First-principles data

We ran AM05 on zinc-blende AlAs (space group F-43m) and found that its electron effective mass is 0.32 m0. In the lab, it shows an electron mass of 0.35 m_e (zincblende, 300 K).

We ran rev-vdW-DF2 on C₄H₂₀Cl₆Ir₂O₆ (space group P-1) (remark: doubtful) and found that its electron effective mass is 3.75 m0.

We ran r2SCAN+D3(BJ) on gamma-Mg₂GeO₄ and found that its electron effective mass is 0.35 m0.

When BiAlPt₂ZrHf (space group I-4) (ε_[001] = -1%, uniaxial) is calculated with r2SCAN, the electron effective mass is 0.69 m0.

We ran PBEsol on WV₂O₈ (space group Cmm2) and found that its electron effective mass is 0.74 m0.

We ran SCAN on TiGeO₄ (space group P2₁/c) and found that its electron effective mass is 1.28 m0.

We ran PBEsol on CaBa₂Sb₂ (space group P-3m1) and found that its electron effective mass is 0.17 m0.

When TaCd₂N₃ (space group C2/m) (ε_[100] = +2.4%, uniaxial) is calculated with r2SCAN (remark: doubtful), the electron effective mass is 0.30 m0.

When CIAs (space group Pmmn) is calculated with rev-vdW-DF2, the electron effective mass is 0.68 m0.

When Rb2NaNbO4 (space group I-42m) is calculated with vdW-DF2, the electron effective mass is 0.62 m0.

We ran HSE06+D3 on Se₂S (space group P2₁) (remark: doubtful: it relaxed to a cell whose proportions differ from the given one's by over 8%) and found that its electron effective mass is 0.64 m0.

We ran HSE06 on InTlZn₃Se₆ (space group R3) and found that its electron effective mass is 0.14 m0.